Computed values

bare W(110) versus amorphous Si3N4 with 4.3 NH2 and 4.3 NH per nm², initial uptake of MoCl5 after the inhibitor C6H6 (100 Pa; a layer with a one-molecule gap in each cell wherever it stays), precursor at 10 Pa by transition-state theory on rev-vdW-DF2//r²SCAN+rVV10 (no better than guessing on published processes) (remark: this method missed its lab check on sticking probabilities; first steps on ideal surfaces, not a film's selectivity; one patch of a glass that a learned potential made; the slab has a lower form; this approach missed its lab check on selectivity; uptake on Si3N4 may be too high; uptake on W(110) may be too high) => log10 of the uptake rate on W(110) over that on Si3N4 (250 °C) 0.0, log10 of the uptake rate on W(110) over that on Si3N4 (400 °C) 0.5